formula & symmetry & theory & result \\
\hline
Ag3Cr3TiS8 & Cm, #8 & r²SCAN shifted to the HSE06 gap & theoretical onset above band gap 0.09 eV; onset of direct absorption at 10 per μm 2.07 eV; direct absorption at 589 nm 12 per μm; efficiency of an ideal solar cell 0.5 μm thick by direct absorption 28.5 % \\
Ti3Ni4Al2 & P-3m1, #164 & r2SCAN meta-GGA & reflectance (450 nm) 52 %; reflectance (550 nm) 49 %; reflectance (633 nm) 46 %; reflectance (650 nm) 46 % \\